DFT results

DFT-PBEsol predicts that rhombohedral PdZnPb2O6 (space group No. 146) has a c44 of 25.75 GPa, a VRH Poisson's ratio of 0.354, a longitudinal sound velocity v_l (polycrystalline) of 4.206 km/s, a transverse sound velocity v_t of the polycrystalline aggregate of 1.999 km/s and a Debye temperature derived from elastic moduli of 287.7 K.